formula	symmetry	theory	remark	result
In₂Ge₂Te₅	P1	r2SCAN+rVV10	-	heat of formation -0.24 eV/atom
Cu₂PtRuO₅	Cmmm	r2SCAN	the magnetic order is undecided	net magnetic moment μ 0.00 μ_B/atom